Simulation summary

tetragonal VBi₂SbO₈ [#82] / r²SCAN+D3(BJ) / mean electron mass: 2.27 electron masses
rhombohedral La₂AsTe [#166] / vdW-DF3-opt1 (remark: without LO-TO splitting) / top optical phonon: 174 cm⁻¹
tetragonal Li₂KCsS₂ [#99] / GGA-PBEsol / energy of formation: -1.24 eV per atom
tetragonal AgNaK₂O₂ [#115] / rVV10 / energy of mixing from KNaO and KAgO in the P4/nmm structure: 1.227 meV/atom
rhombohedral Bi2Te3 [R-3m] / rVV10 (remark: without LO-TO splitting) / top optical phonon: 133 cm⁻¹ [lab value: highest zone-centre phonon = 134 cm⁻¹ (single crystal, 298 K, A1g Raman mode, bulk, Raman spectroscopy)]
cubic Ir₃Ni [#221] / HSE12s / spin polarisation near the Fermi level: -39.12 % / largest spin moment on one atom: 1.307 μB
rhombohedral Ir₄As₄Te₃Se [#146] / vdW-DF2 / hole mass (harmonic mean over directions): 0.404 m_e / energy of mixing from IrAsTe and IrAsSe in the P213 structure: 13.61 meV/atom
hexagonal Al₃Ti₂Hf₂ [#191] / HSE / volume: 17.6 Å³ per atom
tetragonal ordered Mg₀.₄Cd₀.₆Te [#119], +2.4% uniaxial strain along [100], other dimensions held / GGA-PBEsol (remark: doubtful) / static permittivity: 10.3
Hf2GeAs3 [P-4m2] / r²SCAN / density of states within about 0.2 eV of the Fermi level: 0.296 states/eV per atom / Drude plasma energy (mean over directions): 4.134 eV / Drude plasma energy (in the basal plane): 4.829 eV / Drude plasma energy (along c): 2.153 eV / resistivity times mean free path, ρλ (mean over directions): 20.29 10⁻¹⁶ Ω m² / resistivity times mean free path, ρλ (in the basal plane): 15.40 10⁻¹⁶ Ω m²
hexagonal IrZrGe [#187] / GGA-PBEsol / lowest optical phonon at the zone centre (negative if imaginary): 116.5 cm⁻¹
cubic ordered Mg₀.₇₅Cd₀.₂₅O [#215] / DD-PBE0 / theoretical band gap: 4.51 eV
monoclinic AlScTe₃ [#11] / GGA-PBEsol (remark: doubtful) / hole mass (harmonic mean over directions): 1.116 m_e
tetragonal Au₂YBa [#123], on the lattice of BaCaAu2 / GGA-PBEsol / resistivity from phonons at 300 K (in the basal plane): 28.97 μΩ cm / resistivity from phonons at 300 K (along c): 27.03 μΩ cm / electron-phonon coupling constant λ: 0.504 / electrons' mean free path at 300 K: 4.905 nm
rhombohedral ZnSc₂GeO₆ [#146] / SevenNet-l3i5 (machine-learned potential) / elastic constant C44: 56.92 GPa / Poisson's ratio (Hill average): 0.259 / longitudinal speed of sound in a polycrystal: 6.604 km/s / transverse speed of sound in a polycrystal: 3.765 km/s / elastic Debye temperature: 550.3 K
rhombohedral SnPb₄Se₃Te₂ [#160] / GGA-PBEsol / volume: 29.9 Å³ per atom
orthorhombic Sc₂LiO₃H [#71] / GGA-PBEsol (remark: without LO-TO splitting) / top optical phonon: 1909 cm⁻¹
rock salt BaTe, +1.5% biaxial strain in the (001) plane / mTASK / theoretical band gap: 3.51 eV
rhombohedral Sc₂SiSe [#166] / HSE / density of states within about 0.2 eV of the Fermi level: 0.137 states/eV per atom
tetragonal MgSe [#129] / r²SCAN+D3(BJ) / volume: 23.4 Å³ per atom
orthorhombic Ca₈N₂Sb₂TeSe [#38] / MACE-MPA-0 (machine-learned potential) / lowest optical phonon at the zone centre (negative if imaginary): 71.49 cm⁻¹
trigonal Be₂MgF₆ [#162] / r²SCAN / theoretical band gap: 9.57 eV
B2 FeSi, +1% biaxial strain in the (001) plane / PET-MAD-S 1.6 (machine-learned potential) / energy relative to the unstrained cell: 2.947 meV/atom / mean in-plane stress, positive in tension: 4.484 GPa
rhombohedral Ga₃RuCa₂ [#166] / HSE (remark: doubtful: it includes the strain energy of another functional's geometry) / energy of formation: -0.44 eV per atom